Computed values

formula & space group & theory & shear modulus [GPa] & Young's modulus [GPa] \\
\hline
Nb7B4C4 & Immm, orthorhombic & DFT-r2SCAN & 199 & 487 \\